First-principles data

compound, space group, theory, result
MnFeB, P63mc, DFT (PBEsol), compression modulus 310 GPa
B4GaMo2V, Pmmm, r2SCAN meta-GGA, shear modulus of elasticity 96.1 GPa; Young's modulus E 257 GPa
Cl7TlYbZn, P-1, DFT (PBEsol), energy to promote an f electron to empty band states (Hubbard-I limit) 7.1 eV
BeCoS2, R3m, HSE06 hybrid DFT, calculated direct gap Eg^dir 2.51 eV
BaLa3O3, C2, r2SCAN meta-GGA, heat of formation -2.57 eV atom⁻¹
CsRb5Te3, Pnma, HSEsol, heat of formation -1.09 eV atom⁻¹
LiAlB4C4, P63mc, diffusion Monte Carlo on cohesion (with LDA's fixed nodes), DMC atomization energy per atom 6.14 eV atom⁻¹
lithium astatide, Fm-3m, r2SCAN meta-GGA, heat of formation -1.15 eV atom⁻¹